Simulation summary

Within PBEsol, FePd8 (I4/mmm) is found to have a magnetic moment per atom of 0.6 Bohr magnetons per atom. Mn3Co4Fe3 (P3m1, trigonal) was studied in HSEsol, where its magnetic moment per atom equals 2.8 Bohr magnetons per atom. Within r²SCAN, CrBrI2 (Cmcm, orthorhombic) (remark: not the ground state) is found to have a magnetic moment per atom of 0.8 Bohr magnetons per atom. Within LDA, CrSn3 (I4/mmm) is found to have a magnetic moment per atom of 1.0 Bohr magnetons per atom.